Simulation summary

According to PBE0-D3(BJ)/SMD//B3LYP-D4, the cleavage of the Si–Si bond in the Si cluster model Si(SiH₃)(OH)F-SiH₃ by aqueous F⁻ (3 further explicit waters, etchant at 1 mol/L, associative path) (remark: this method missed its lab check; the change with temperature is unreliable) has a log10 of the Eyring rate per bond in s⁻¹ (80 °C, 1 mol/L of etchant) of 4.1.
At the ωB97M-V/C-PCM//B3LYP-D4 level, the aqueous cleavage of the Si-N bond of Si(NHSiH3)3-NH2 (a cluster model of silicon nitride) by HO2⁻ (keeping its O-O bond) (3 further explicit waters, etchant at 1 mol/L, associative path) (remark: this method missed its lab check; the change with temperature is unreliable; ωB97M-V's Si-N barriers are far below those from measured etch rates) shows a log10 of the Eyring rate per bond in s⁻¹ (80 °C, 1 mol/L of etchant) of 2.6.
According to r2SCAN-D4/SMD//B3LYP-D4, the reaction of HF₂⁻ with Ge(OSiH₃)(SiH₃)₂-SiH₃ in water, breaking the Ge–Si bond (cluster model of native-oxide-covered SiGe) (3 further explicit waters, etchant at 1 mol/L, associative path) (remark: this method missed its lab check; the change with temperature is unreliable; ωB97M-V's barriers for Ge and SiGe are far above those from measured etch rates) has a log10 of the Eyring rate per bond in s⁻¹ (80 °C, 1 mol/L of etchant) of -9.6.
At the LC-ωPBE-D3(BJ)/SMD//B3LYP-D4 level, the aqueous Si(NHSiH₃)(OSiH₃)(OH)-NHSiH₃ + HF reaction (Si–N cleavage, silicon oxynitride cluster model) (3 further explicit waters, etchant at 1 mol/L, associative path) (remark: this method missed its lab check; the change with temperature is unreliable; ωB97M-V's Si-N barriers are far below those from measured etch rates) shows a log10 of the Eyring rate per bond in s⁻¹ (80 °C, 1 mol/L of etchant) of 3.6.
At the r2SCAN-D4/SMD//B3LYP-D4 level, the wet-etch step in which aqueous OH⁻ breaks the Ga-As bond of the GaAs cluster model Ga(OH)₂(H₂O)-AsH₂ (no further explicit waters, etchant at 1 mol/L, hydrolysis) (remark: this method missed its lab check; the change with temperature is unreliable; the metal has fewer neighbors than in many solids, so may react far more easily than its film; the metal may hold too few waters; with so few waters the separated reactants lie too high, so the etchant seems too reactive; ωB97M-V's barriers on metals are below measured ones) shows a log10 of the Eyring rate per bond in s⁻¹ (80 °C, 1 mol/L of etchant) of -0.4.
According to r2SCAN-D4/SMD//B3LYP-D4, the cleavage of the Si–Si bond in the Si cluster model Si(OH)F₂-SiH₃ by aqueous F⁻ (3 further explicit waters, etchant at 1 mol/L, associative path) (remark: this method missed its lab check; the change with temperature is unreliable) has a log10 of the Eyring rate per bond in s⁻¹ (80 °C, 1 mol/L of etchant) of 2.9.
At the PBE0-D3(BJ)/SMD//B3LYP-D4 level, the cleavage of the Zn–O bond of the Zn(OH)(H₂O)₂–OSn(OH)₃ cluster by H₃PO₄ in aqueous solution (model of In, Ga, Zn or Sn oxide, e.g. IGZO or ITO) (3 further explicit waters, etchant at 1 mol/L, a path on which the metal first binds the new group) (remark: this method missed its lab check; the change with temperature is unreliable; the metal has fewer neighbors than in many solids, so may react far more easily than its film; the metal may hold too few waters; ωB97M-V's barriers on metals are below measured ones; forms with a further bridge, which can be much lower, were left out) shows a log10 of the Eyring rate per bond in s⁻¹ (80 °C, 1 mol/L of etchant) of 10.6 and a log10 of the Eyring rate per bond in s⁻¹ (160 °C, 1 mol/L of etchant) of 11.0.
According to PBE0-D3(BJ)/SMD//B3LYP-D4, the wet-etch step in which aqueous F⁻ breaks the Si-O bond of the SiO₂ cluster model Si(OH)₃-OSiH₃ (6 further explicit waters, etchant at 1 mol/L, associative path) (remark: this method missed its lab check; the change with temperature is unreliable) has a log10 of the Eyring rate per bond in s⁻¹ (80 °C, 1 mol/L of etchant) of 2.7.
At the r2SCAN-D4/SMD//B3LYP-D4 level, the aqueous oxidation of the Si-H bond of Si(OSiH3)3-H (a cluster model of silicon's native oxide) by H2O2 with HCl (3 further explicit waters, etchant at 1 mol/L, its parts already together, multistep oxidation) (remark: this method missed its lab check; the change with temperature is unreliable) shows a log10 of the Eyring rate per bond in s⁻¹ (80 °C, 1 mol/L of preassociated etchant) of -1.4.
At the r2SCAN-D4/SMD//B3LYP-D4 level, the OH⁻-induced Si-Si cleavage of Si(OSiH₃)₂(SiH₃)-SiH₃ in water (a cluster model of the Si side of the Si/native oxide interface) (3 further explicit waters, etchant at 1 mol/L, associative path) (remark: this method missed its lab check; the change with temperature is unreliable; rough, as its top isn't a saddle) shows a log10 of the Eyring rate per bond in s⁻¹ (80 °C, 1 mol/L of etchant) of 6.3.
At the r2SCAN-D4/SMD//B3LYP-D4 level, the aqueous cleavage of the Si-N bond of Si(NH2)3-NHCH3 (a cluster model of SiCN) by H3PO4 (3 further explicit waters, etchant at 1 mol/L, associative path) (remark: this method missed its lab check; the change with temperature is unreliable; probably overstates the barrier, as another protonated group would leave first; ωB97M-V's Si-N barriers are far below those from measured etch rates) shows a log10 of the Eyring rate per bond in s⁻¹ (80 °C, 1 mol/L of etchant) of 5.6 and a log10 of the Eyring rate per bond in s⁻¹ (160 °C, 1 mol/L of etchant) of 7.1.
According to PBE0-D3(BJ)/SMD//B3LYP-D4, the wet-etch step in which aqueous OH⁻ cleaves Ge(OH)₃-H at the Ge-H bond (3 further explicit waters, etchant at 1 mol/L, associative path) (remark: this method missed its lab check; the change with temperature is unreliable; ωB97M-V's barriers for Ge and SiGe are far above those from measured etch rates) has a log10 of the Eyring rate per bond in s⁻¹ (80 °C, 1 mol/L of etchant) of -1.5.
At the LC-ωPBE-D3(BJ)/SMD//B3LYP-D4 level, the reaction of H₃O⁺(aq) with the SiBN model cluster Si(OH)₃-NHBH₂ that hydrolyzes the Si–N bond (3 further explicit waters, etchant at 1 mol/L, associative path) (remark: this method missed its lab check; the change with temperature is unreliable; probably too high, as the hydronium must stay beside the bond; ωB97M-V's Si-N barriers are far below those from measured etch rates) shows a log10 of the Eyring rate per bond in s⁻¹ (80 °C, 1 mol/L of etchant) of -2.6 and a log10 of the Eyring rate per bond in s⁻¹ (160 °C, 1 mol/L of etchant) of -1.3.
According to ωB97M-V/C-PCM//B3LYP-D4, the aqueous cleavage of the Si-N bond of Si(OH)3-NHSi(OH)3 (a cluster model of silicon nitride) by H3PO4 (3 further explicit waters, etchant at 1 mol/L, associative path) (remark: this method missed its lab check; the change with temperature is unreliable; ωB97M-V's Si-N barriers are far below those from measured etch rates) has a log10 of the Eyring rate per bond in s⁻¹ (80 °C, 1 mol/L of etchant) of 5.6 and a log10 of the Eyring rate per bond in s⁻¹ (160 °C, 1 mol/L of etchant) of 4.5.
According to r2SCAN-D4/SMD//B3LYP-D4, the aqueous cleavage of the Si-O bond of SiH-O at a corner of the cage Si4O6, whose other corners bear H (a cluster model of hydrogen silsesquioxane) by F⁻ (3 further explicit waters, etchant at 1 mol/L, associative path) (remark: this method missed its lab check; the change with temperature is unreliable; rough, as its top isn't a saddle) has a log10 of the Eyring rate per bond in s⁻¹ (80 °C, 1 mol/L of etchant) of 5.3.
At the r2SCAN-D4/SMD//B3LYP-D4 level, the aqueous cleavage of the Si-O bond of C6H18O3Si3 (SMILES C[Si]1(C)O[Si](C)(C)[O:2][Si:1](C)(C)O1, between its mapped atoms) by acid hydrolysis with H3O⁺ (3 further explicit waters, etchant at 1 mol/L, associative path) (remark: this method missed its lab check; the change with temperature is unreliable; probably too high, as the hydronium must stay beside the bond) shows a log10 of the Eyring rate per bond in s⁻¹ (80 °C, 1 mol/L of etchant) of -2.9 and a log10 of the Eyring rate per bond in s⁻¹ (160 °C, 1 mol/L of etchant) of -1.7.
At the ωB97M-V/C-PCM//B3LYP-D4 level, the aqueous cleavage of the B-O bond of B(OH)2-OSi(OH)3 (a cluster model of borosilicate glass) by NH2OH (by its O) (3 further explicit waters, etchant at 1 mol/L, associative path) (remark: this method missed its lab check; the change with temperature is unreliable) shows a log10 of the Eyring rate per bond in s⁻¹ (80 °C, 1 mol/L of etchant) of 2.1.
According to LC-ωPBE-D3(BJ)/SMD//B3LYP-D4, the aqueous cleavage of the Si-Si bond of SiH2(OH)-SiH2PH2 (a cluster model of phosphorus-doped silicon) by water (3 further explicit waters, in pure water, direct path with no adduct) (remark: this method missed its lab check; the change with temperature is unreliable) has a log10 of the Eyring rate per bond in s⁻¹ (80 °C, in pure water) of -6.0 and a log10 of the Eyring rate per bond in s⁻¹ (160 °C, in pure water) of -4.0.
According to r2SCAN-D4/SMD//B3LYP-D4, the reaction of H₃O⁺(aq) with the GaP model cluster Ga(OH)₂(H₂O)-PH₂ that hydrolyzes the Ga–P bond (3 further explicit waters, etchant at 1 mol/L, hydrolysis) (remark: this method missed its lab check; the change with temperature is unreliable; the metal has fewer neighbors than in many solids, so may react far more easily than its film; the metal may hold too few waters; ωB97M-V's barriers on metals are below measured ones) has a log10 of the Eyring rate per bond in s⁻¹ (80 °C, 1 mol/L of etchant) of 5.2 and a log10 of the Eyring rate per bond in s⁻¹ (160 °C, 1 mol/L of etchant) of 5.6.
According to ωB97M-V/C-PCM//B3LYP-D4, Si-N bond scission by aqueous H₃PO₄ in Si(NH₂)₂F-NHSiH₃ (a model cluster for Si3N4) (4 further explicit waters, etchant at 1 mol/L, associative path) (remark: this method missed its lab check; the change with temperature is unreliable; probably overstates the barrier, as another protonated group would leave first; ωB97M-V's Si-N barriers are far below those from measured etch rates) has a log10 of the Eyring rate per bond in s⁻¹ (80 °C, 1 mol/L of etchant) of 7.0 and a log10 of the Eyring rate per bond in s⁻¹ (160 °C, 1 mol/L of etchant) of 7.6.
At the DLPNO-CCSD(T)/CBS//B3LYP-D4 plus ωB97M-V/SMD solvation level, the aqueous cleavage of the Si-C bond of Si(OH)3-CH2SiH3 (a cluster model of SiC or SiCO) by water (3 further explicit waters, in pure water, associative path) (remark: this method missed its lab check; the change with temperature is unreliable) shows a log10 of the Eyring rate per bond in s⁻¹ (80 °C, in pure water) of -17.3 and a log10 of the Eyring rate per bond in s⁻¹ (160 °C, in pure water) of -13.5.
At the r2SCAN-D4/SMD//B3LYP-D4 level, the aqueous cleavage of the Hf-O bond of Hf(OH)3-OTi(OH)3 (a cluster model of doped or mixed HfO2) by HF2⁻ (3 further explicit waters, etchant at 1 mol/L, a path on which the metal first binds the new group) (remark: this method missed its lab check; the change with temperature is unreliable; another path, with a much lower barrier, may be taken instead; the metal has fewer neighbors than in many solids, so may react far more easily than its film; the metal may hold too few waters; ωB97M-V's barriers on metals are below measured ones; forms with a further bridge, which can be much lower, were left out) shows a log10 of the Eyring rate per bond in s⁻¹ (80 °C, 1 mol/L of etchant) of 3.4.
According to PBE0-D3(BJ)/SMD//B3LYP-D4, the aqueous cleavage of the Si-N bond of Si(NH2)2(OH)-NHSiH3 (a cluster model of silicon nitride) by H2PO4⁻ (3 further explicit waters, etchant at 1 mol/L, associative path) (remark: this method missed its lab check; the change with temperature is unreliable; ωB97M-V's Si-N barriers are far below those from measured etch rates) has a log10 of the Eyring rate per bond in s⁻¹ (80 °C, 1 mol/L of etchant) of 6.2 and a log10 of the Eyring rate per bond in s⁻¹ (160 °C, 1 mol/L of etchant) of 5.6.
At the ωB97M-V/C-PCM//B3LYP-D4 level, the aqueous cleavage of the Si-H bond of SiH(SiH3)2-H (a cluster model of silicon) by HF with HCl (3 further explicit waters, etchant at 1 mol/L, its parts already together, direct path with no adduct) (remark: this method missed its lab check; the change with temperature is unreliable) shows a log10 of the Eyring rate per bond in s⁻¹ (80 °C, 1 mol/L of preassociated etchant) of -4.0.
At the ωB97M-V/C-PCM//B3LYP-D4 level, aqueous-phase Si–N bond cleavage by H2O, aided by ethylenediamine, in the SiN_x model cluster Si(NH₂)₂F-NHSiH₃ (3 further explicit waters, etchant at 1 mol/L, associative path) (remark: this method missed its lab check; the change with temperature is unreliable; probably overstates the barrier, as another protonated group would leave first; ωB97M-V's Si-N barriers are far below those from measured etch rates) shows a log10 of the Eyring rate per bond in s⁻¹ (80 °C, 1 mol/L of etchant) of 2.2.
According to LC-ωPBE-D3(BJ)/SMD//B3LYP-D4, the aqueous cleavage of the Si-N bond of Si(NH2)2-NH in the ring Si(NH2)2NH(SiH2NH) (a cluster model of silicon nitride) by HF2⁻ (3 further explicit waters, etchant at 1 mol/L, associative path) (remark: this method missed its lab check; the change with temperature is unreliable; ωB97M-V's Si-N barriers are far below those from measured etch rates) has a log10 of the Eyring rate per bond in s⁻¹ (80 °C, 1 mol/L of etchant) of 5.7.
At the PBE0-D3(BJ)/SMD//B3LYP-D4 level, the aqueous cleavage of the Y-O bond of YF2(H2O)-OY(OH)2(H2O) (a cluster model of Y2O3) by H2O2 (keeping its O-O bond) (3 further explicit waters, etchant at 1 mol/L, a path on which the metal first binds the new group) (remark: this method missed its lab check; the change with temperature is unreliable; the metal has fewer neighbors than in many solids, so may react far more easily than its film; the metal may hold too few waters; ωB97M-V's barriers on metals are below measured ones; forms with a further bridge, which can be much lower, were left out) shows a log10 of the Eyring rate per bond in s⁻¹ (80 °C, 1 mol/L of etchant) of 8.1.
According to PBE0-D3(BJ)/SMD//B3LYP-D4, the aqueous oxidation of the Ge-H bond of GeH(GeH3)2-H (a cluster model of germanium) by H2O2 with H3O⁺ (3 further explicit waters, etchant at 1 mol/L, its parts already together, one-step oxidation) (remark: this method missed its lab check; the change with temperature is unreliable; ωB97M-V's barriers for Ge and SiGe are far above those from measured etch rates) has a log10 of the Eyring rate per bond in s⁻¹ (80 °C, 1 mol/L of preassociated etchant) of -3.2.
At the LC-ωPBE-D3(BJ)/SMD//B3LYP-D4 level, the wet-etch step in which aqueous F⁻ breaks the Si-C bond of the SiC or SiCO model cluster Si(CH₂SiH₃)(OH)₂-CH₂SiH₃ (3 further explicit waters, etchant at 1 mol/L, associative path) (remark: this method missed its lab check; the change with temperature is unreliable) shows a log10 of the Eyring rate per bond in s⁻¹ (80 °C, 1 mol/L of etchant) of -12.8.
At the r2SCAN-D4/SMD//B3LYP-D4 level, OH⁻-mediated Si–N bond breaking in the Si(NHSiH₃)(NH₂)₂-NH₂ cluster model of silicon nitride in water (3 further explicit waters, etchant at 1 mol/L, associative path) (remark: this method missed its lab check; the change with temperature is unreliable; ωB97M-V's Si-N barriers are far below those from measured etch rates) shows a log10 of the Eyring rate per bond in s⁻¹ (80 °C, 1 mol/L of etchant) of 2.6.
At the LC-ωPBE-D3(BJ)/SMD//B3LYP-D4 level, the oxidative attack of H₂O₂ on the Si–Si bond of Si(SiH₃)(OH)₂–SiH₃ (a cluster representing silicon) in water (3 further explicit waters, etchant at 1 mol/L, multistep oxidation) (remark: this method missed its lab check; the change with temperature is unreliable) shows a log10 of the Eyring rate per bond in s⁻¹ (80 °C, 1 mol/L of etchant) of -4.4.
At the r2SCAN-D4/SMD//B3LYP-D4 level, the aqueous cleavage of the Si-O bond of SiF2-O in the ring SiF2O(SiH2O)2 (a cluster model of strained SiO2) by water (3 further explicit waters, in pure water, associative path) (remark: this method missed its lab check; the change with temperature is unreliable) shows a log10 of the Eyring rate per bond in s⁻¹ (80 °C, in pure water) of 6.3 and a log10 of the Eyring rate per bond in s⁻¹ (160 °C, in pure water) of 6.1.